Calculated properties

Sr2(CN2)Cl2 (space group C2/m), electrons by r²SCAN+SOC → S (600 K, doping 1e+18 cm⁻³) -500 uV/K, S (600 K, doping 1e+19 cm⁻³) -305 uV/K, S (600 K, doping 1e+20 cm⁻³) -139 uV/K, S (600 K, doping 1e+21 cm⁻³) -97 uV/K
zinc-blende beryllium telluride by r²SCAN → largest phonon frequency in the Brillouin zone 537 1/cm, highest zone-centre LO frequency 496 1/cm, phonon band centre 280 1/cm, Debye temperature ΘD based on the mean phonon frequency ⟨ω⟩ 537 K, largest phonon DOS gap 251 1/cm, ZPE 52.0 meV per atom
monoclinic Ag5InF8 (silver indium fluoride) (space group #12), holes in the valence band by HSE06+SOC (remark: The holes are so heavy that they may hop rather than move in bands, which the calculation assumes) → S (900 K, doping 1e+18 cm⁻³) 861 uV/K, S (900 K, doping 1e+19 cm⁻³) 662 uV/K, S (900 K, doping 1e+20 cm⁻³) 464 uV/K, S (900 K, doping 1e+21 cm⁻³) 268 uV/K
monoclinic BaCa2F6 (barium calcium fluoride) (space group #12) by r²SCAN → Ba-projected mean phonon frequency 96 1/cm, Ca-projected mean phonon frequency 244 1/cm, F-projected mean phonon frequency 235 1/cm
tetragonal Mg2CdZn2Te5 (magnesium cadmium zinc telluride) (space group #119) by r²SCAN and r²SCAN+rVV10 → ωLO,max 302 1/cm
monoclinic Ba2TiS4 (barium titanium sulfide) (space group #11), n-type carriers by r²SCAN+SOC → S (900 K, doping 1e+18 cm⁻³) -744 uV/K, S (900 K, doping 1e+19 cm⁻³) -546 uV/K, S (900 K, doping 1e+20 cm⁻³) -348 uV/K, S (900 K, doping 1e+21 cm⁻³) -161 uV/K
CuAu-ordered InGaP2, holes in the valence band by HSE06+SOC → S (300 K, doping 1e+18 cm⁻³) 452 uV/K, S (300 K, doping 1e+19 cm⁻³) 267 uV/K, S (300 K, doping 1e+20 cm⁻³) 123 uV/K, S (300 K, doping 1e+21 cm⁻³) 44 uV/K
rhombohedral CaZn2TeO6 (space group #146) by r²SCAN (remark: signs depend on the cell's orientation) → purely electronic Pockels coefficient r33 0.13 pm/V, purely electronic Pockels coefficient r13 0.37 pm/V, purely electronic Pockels coefficient r51 0.39 pm/V, purely electronic Pockels coefficient r11 -0.27 pm/V, purely electronic Pockels coefficient r22 -0.03 pm/V, purely electronic Pockels coefficient r41 0.00 pm/V